Task: estimate the a symmetry test for piezoelectricity result for P-phase NaNbO3 (Pbcm).
Answer: maximum piezoelectric energy-harvesting FOM (e31,f)²/(ε_0ε_r) 0.0 GPa, hydrostatic charge constant (dh) 0.0 pC/N, max. piezoelectric shear coefficient d_shear 0.0 pC/N and maximum thickness-shear electromechanical coupling coefficient k² 0.0 %

Task: estimate the a symmetry test for piezoelectricity result for Ba3Zn7O10 (Pmmm).
Answer: maximum piezoelectric energy-harvesting FOM (e31,f)²/(ε_0ε_r) 0.0 GPa, hydrostatic charge constant (dh) 0.0 pC/N, max. piezoelectric shear coefficient d_shear 0.0 pC/N and maximum thickness-shear electromechanical coupling coefficient k² 0.0 %

Q: What does a symmetry test for piezoelectricity give for Sc2TiO5 (Cmcm)?
A: The maximum piezoelectric energy-harvesting FOM (e31,f)²/(ε_0ε_r) is 0.0 GPa, the hydrostatic charge constant (dh) is 0.0 pC/N, the max. piezoelectric shear coefficient d_shear is 0.0 pC/N and the maximum thickness-shear electromechanical coupling coefficient k² is 0.0 %.

Q: What does a symmetry test for piezoelectricity give for RbBaTiTaO6 (P6_3/mmc)?
A: The maximum piezoelectric energy-harvesting FOM (e31,f)²/(ε_0ε_r) is 0.0 GPa, the hydrostatic charge constant (dh) is 0.0 pC/N, the max. piezoelectric shear coefficient d_shear is 0.0 pC/N and the maximum thickness-shear electromechanical coupling coefficient k² is 0.0 %.

Task: estimate the a symmetry test for piezoelectricity result for NaI (P6_3/mmc).
Answer: maximum piezoelectric energy-harvesting FOM (e31,f)²/(ε_0ε_r) 0.0 GPa, hydrostatic charge constant (dh) 0.0 pC/N, max. piezoelectric shear coefficient d_shear 0.0 pC/N and maximum thickness-shear electromechanical coupling coefficient k² 0.0 %

Task: estimate the a symmetry test for piezoelectricity result for beta-HBO2.
Answer: maximum piezoelectric energy-harvesting FOM (e31,f)²/(ε_0ε_r) 0.0 GPa, hydrostatic charge constant (dh) 0.0 pC/N, max. piezoelectric shear coefficient d_shear 0.0 pC/N and maximum thickness-shear electromechanical coupling coefficient k² 0.0 %

Q: What does a symmetry test for piezoelectricity give for Na2W2O7 (Pnma)?
A: The maximum piezoelectric energy-harvesting FOM (e31,f)²/(ε_0ε_r) is 0.0 GPa, the hydrostatic charge constant (dh) is 0.0 pC/N, the max. piezoelectric shear coefficient d_shear is 0.0 pC/N and the maximum thickness-shear electromechanical coupling coefficient k² is 0.0 %.

Q: What does a symmetry test for piezoelectricity give for orthorhombic GdFeO3?
A: The maximum piezoelectric energy-harvesting FOM (e31,f)²/(ε_0ε_r) is 0.0 GPa, the hydrostatic charge constant (dh) is 0.0 pC/N, the max. piezoelectric shear coefficient d_shear is 0.0 pC/N and the maximum thickness-shear electromechanical coupling coefficient k² is 0.0 %.